First-principles data

Task: estimate the DFT-PBEsol result for AlIn₂Y in P4/mmm.
Answer: ρλ figure of merit for c-axis transport 12.75 10⁻¹⁶ Ω m², polycrystalline Poisson's ratio ν (Hill average) 0.262, polycrystalline longitudinal elastic wave velocity v_l 4.265 km/s, S-wave velocity of the polycrystalline material 2.421 km/s and θ_D from elastic constants 285.4 K

Task: estimate the r2SCAN+D3(BJ)-ATM result for RuO2 in P42/mnm.
Answer: ρλ figure of merit for c-axis transport 14.99 10⁻¹⁶ Ω m²

Task: estimate the DFT-r2SCAN result for Rh₂Sb in P6₃/mmc.
Answer: ρλ figure of merit for c-axis transport 14.71 10⁻¹⁶ Ω m²

Task: estimate the DFT-r2SCAN result for AgCuZr₄ in P4/mmm.
Answer: ρλ figure of merit for c-axis transport 30.62 10⁻¹⁶ Ω m²

Task: estimate the DFT-r2SCAN result for C₃HfNbTa in P3m1.
Answer: ρλ figure of merit for c-axis transport 14.09 10⁻¹⁶ Ω m²

Q: What does DFT-r2SCAN give for As₂NbSi₂Zr in P4mm?
A: The ρλ figure of merit for c-axis transport is 52.17 10⁻¹⁶ Ω m².

Task: estimate the DFT-r2SCAN result for AgRu in P3m1 (using the RuIr cell parameters).
Answer: ρλ figure of merit for c-axis transport 15.32 10⁻¹⁶ Ω m²

Task: estimate the DFT-PBEsol result for PdCuGa4 in P4/mmm.
Answer: ρλ figure of merit for c-axis transport 9.743 10⁻¹⁶ Ω m²

Task: estimate the DFT-r2SCAN result for ScInC in R-3m (remark: doubtful: the cells may differ in a second way, such as a distortion that only some of them made, so their differences needn't come from the stated change).
Answer: ρλ figure of merit for c-axis transport 19.38 10⁻¹⁶ Ω m²

Q: What does DFT-r2SCAN give for Au₂MgSrZn₂ in P3̄m1?
A: The ρλ figure of merit for c-axis transport is 26.44 10⁻¹⁶ Ω m².

Q: What does DFT-r2SCAN give for HfPdSi in P6̄m2?
A: The ρλ figure of merit for c-axis transport is 9.737 10⁻¹⁶ Ω m².

Task: estimate the DFT-r2SCAN result for AgCa₂Pd₃ in R3̄m.
Answer: ρλ figure of merit for c-axis transport 15.13 10⁻¹⁶ Ω m²

Task: estimate the DFT-r2SCAN result for As₂Cu₂LaSr in P3̄m1 (using the SrLaPt₂As₂ cell parameters).
Answer: ρλ figure of merit for c-axis transport 167.9 10⁻¹⁶ Ω m²

Q: What does DFT-PBEsol give for NOTa₄ in I4̄m2 (using the Ta₄CN cell parameters)?
A: The ρλ figure of merit for c-axis transport is 13.00 10⁻¹⁶ Ω m².

Task: estimate the DFT-r2SCAN result for HfSbY in P4/nmm.
Answer: ρλ figure of merit for c-axis transport 42.38 10⁻¹⁶ Ω m²

Task: estimate the DFT-r2SCAN result for Al₂ZnZr₃ in P4/mmm.
Answer: ρλ figure of merit for c-axis transport 22.10 10⁻¹⁶ Ω m²

Task: estimate the DFT-PBEsol result for Ti₅Zn in P6̄m2 (remark: doubtful).
Answer: ρλ figure of merit for c-axis transport 25.48 10⁻¹⁶ Ω m²

Task: estimate the r2SCAN+rVV10 result for ZrZnCu in P-6m2.
Answer: ρλ figure of merit for c-axis transport 5.448 10⁻¹⁶ Ω m²

Task: estimate the DFT-PBEsol result for N₃ScTi₂ in P3̄m1 (using the ScHf₂N₃ cell parameters).
Answer: ρλ figure of merit for c-axis transport 23.75 10⁻¹⁶ Ω m²

Q: What does DFT-r2SCAN give for LaOs2Al2B in P4/mmm?
A: The ρλ figure of merit for c-axis transport is 26.73 10⁻¹⁶ Ω m².

Q: What does DFT-PBEsol give for GaSi5 in P-6m2 (on the lattice of GaAl5)?
A: The ρλ figure of merit for c-axis transport is 7.343 10⁻¹⁶ Ω m².

Q: What does DFT-PBEsol give for MoPt5 in P-62m (remark: doubtful)?
A: The ρλ figure of merit for c-axis transport is 14.58 10⁻¹⁶ Ω m².

Q: What does DFT-PBEsol give for Nb2Ru3In in P4/mmm?
A: The ρλ figure of merit for c-axis transport is 103.0 10⁻¹⁶ Ω m².

Q: What does DFT-r2SCAN give for AuGa₃La in I4mm (using the LaNiGa₃ cell parameters)?
A: The ρλ figure of merit for c-axis transport is 21.29 10⁻¹⁶ Ω m².

Task: estimate the DFT-r2SCAN result for TaIr3Al2 in P4/mmm.
Answer: ρλ figure of merit for c-axis transport 13.69 10⁻¹⁶ Ω m²

Q: What does DFT (LDA) give for MgCu in P4/mmm?
A: The ρλ figure of merit for c-axis transport is 8.215 10⁻¹⁶ Ω m².

Task: estimate the DFT-r2SCAN result for Zr3In2Zn in P4/mmm.
Answer: ρλ figure of merit for c-axis transport 65.48 10⁻¹⁶ Ω m²

Task: estimate the DFT-r2SCAN result for CaGa₃Zn₂ in P6/mmm.
Answer: ρλ figure of merit for c-axis transport 9.849 10⁻¹⁶ Ω m²

Q: What does DFT-r2SCAN give for Al₂PtRu in P4/mmm?
A: The ρλ figure of merit for c-axis transport is 17.98 10⁻¹⁶ Ω m².

Task: estimate the DFT-r2SCAN result for Ta2W2Nb in I4mm.
Answer: ρλ figure of merit for c-axis transport 8.871 10⁻¹⁶ Ω m²

Task: estimate the DFT-PBEsol result for Mo5Ru in P4/mmm (on the lattice of Ta5Ru).
Answer: ρλ figure of merit for c-axis transport 13.94 10⁻¹⁶ Ω m²

Q: What does DFT-PBEsol give for AuMg₃Zn₂ in P4/mmm?
A: The ρλ figure of merit for c-axis transport is 10.04 10⁻¹⁶ Ω m².